Simulation summary

## WAs [I41md]
DFT-PBEsol results
average volume per atom: 16.0 Å3/atom

## NaGaTe2 [P-4m2]
mBEEF results
threshold energy for strong absorption (10 per micrometer): 2.666 eV
R(589 nm): 21.81 %
n(589 nm): 2.743
extinction coefficient κ (λ = 589 nm): 0.150
n(193 nm): 2.134
extinction coefficient κ (λ = 193 nm): 1.969